Calculated properties

Within PBEsol, CoPt₅Ni₂ (I4/mmm, tetragonal) is found to have a Co₃Ni–Pt₃Ni mixing energy (Pm-3m endmembers as reference) of -2.605 meV atom⁻¹, a Voigt-Reuss-Hill Poisson ratio ν_VRH of 0.317, a speed of sound (longitudinal, polycrystalline) of 4.805 km/s, a transverse sound velocity vt of the polycrystalline aggregate of 2.488 km/s and a Debye characteristic temperature from elastic data of 348.0 K.